Simulation summary

According to PBE, SrHfSb6 [Cm] (at 3 GPa) has a volume of 27.1 Å³ per atom. According to PBE, BaAl2SnO6 [R32] (at 4 GPa) has a calculated band gap of 0.31 eV. According to MACE-MPA-0+D3(BJ) (machine-learned potential), BaSrOTe [P4/mmm] has an elastic constant C44 of 18.15 GPa, a Poisson's ratio (Hill average) of 0.226, a longitudinal speed of sound in a polycrystal of 3.966 km/s, a transverse speed of sound in a polycrystal of 2.361 km/s and an elastic Debye temperature of 248.0 K. Experimentally, Rb0.5K0.5Cl (alloy, rock salt, Fm-3m) has a density of 2.434 g/cm³ (300 K, X-ray density). According to PBE, ordered Rb0.5K0.5Cl [P4/mmm] has a lattice constant a of 4.635 Å, a lattice constant c of 6.554 Å, a density of 2.305 g/cm³, a mean distance to the nearest neighbour of 3.277 Å, a shortest distance from K to its first shell of neighbours of 3.277 Å and a longest distance from K to its first shell of neighbours of 3.278 Å. According to PBE+D3(BJ), ordered GeS1.5Te0.25Se0.25 [Pm] has a formation energy of -0.26 eV per atom. At the LDA level, ZrGe2SiTe8 [C2/m] shows a formation energy of -0.10 eV per atom. According to MEAM (force field), Fe13Mn3 [P4/mmm] (-1.5% biaxial strain in the (001) plane) has a volume of 11.7 Å³ per atom. At the PBE+D3(BJ) level, Mg3Zn5O8 [P3m1] (P3m1 order with 38% unlike pairs) (remark: doubtful: it includes the strain energy of another functional's geometry) shows an energy relative to the P3m1 order with 12% unlike pairs of -2.973 meV/atom.